Simulation summary

Q: What does CHGNet 0.3.0 (machine-learned potential) give for Mn2 Ni1 O3 in P-3m1 (-2.4% strain applied along the [0001] axis)?
A: The strain energy is 1.926 meV atom⁻¹ and the axial stress under uniaxial loading (tensile positive) is -2.387 GPa.

Q: What does SevenNet-l3i5 (machine-learned potential) give for manganese bismuth in P6<sub>3</sub>/mmc ((0001)-plane biaxial strain: +1.2%)?
A: The strain energy is 1.561 meV atom⁻¹ and the ⟨σ<sub>∥</sub>⟩ (tension positive) is 0.890 GPa.

Task: estimate the CHGNet 0.3.0 (machine-learned potential) result for O6 Pb1 Sr1 Ti2 in P4/mmm (+3% shear deformation between [110] and [001]).
Answer: strain energy 1.650 meV atom⁻¹ and shear stress τ 2.045 GPa

Task: estimate the DFT (LDA) result for Na2 O2 Pt1 in Immm (+2.4% biaxial (001) strain at constant perpendicular cell length).
Answer: strain energy 10.55 meV atom⁻¹ and ⟨σ<sub>∥</sub>⟩ (tension positive) 5.227 GPa

Task: estimate the RPBE result for Se1 Te1 Zn2 in R3m (-1% strain applied along the [0001] axis).
Answer: strain energy 0.491 meV atom⁻¹ and axial stress under uniaxial loading (tensile positive) -0.572 GPa

Task: estimate the PET-MAD-S 1.6 (machine-learned potential) result for xenotime yttrium orthophosphate in I4<sub>1</sub>/amd (+2.25% shear deformation between [100] and [001]).
Answer: strain energy 1.450 meV atom⁻¹ and shear stress τ 1.730 GPa

Q: What does rigid-ion Morse (force field) give for cubic BTO ((001)-plane biaxial strain: +1.5%)?
A: The strain energy is 3.573 meV atom⁻¹ and the ⟨σ<sub>∥</sub>⟩ (tension positive) is 2.915 GPa.

Task: estimate the DFT-r2SCAN result for Bi1 Nb1 Te4 in Imma ((010)-plane biaxial strain: +0.5%).
Answer: strain energy 0.211 meV atom⁻¹ and ⟨σ<sub>∥</sub>⟩ (tension positive) 0.219 GPa

Task: estimate the PET-OMat-S+D3(BJ) (machine-learned potential) result for Ag2 Nb1 O6 Ta1 in R3 ((0001)-plane biaxial strain: -2%).
Answer: strain energy 7.483 meV atom⁻¹ and ⟨σ<sub>∥</sub>⟩ (tension positive) -5.023 GPa

Task: estimate the PET-OMAD-S+D3(BJ) (machine-learned potential) result for Cd1 Hg2 S4 Zn1 in Amm2 ((100)-plane biaxial strain: +1.5%).
Answer: strain energy 3.056 meV atom⁻¹ and ⟨σ<sub>∥</sub>⟩ (tension positive) 1.457 GPa

Task: estimate the SevenNet-0 (machine-learned potential) result for fcc calcium in Fm-3m (-1% strain applied along the [001] axis).
Answer: strain energy 0.159 meV atom⁻¹ and axial stress under uniaxial loading (tensile positive) -0.120 GPa

Q: What does GFN1-xTB (tight binding) give for W4SSe7 in Cm (-1.5% uniaxial strain along [100])?
A: The strain energy is 1.012 meV atom⁻¹ and the axial stress under uniaxial loading (tensile positive) is -1.230 GPa.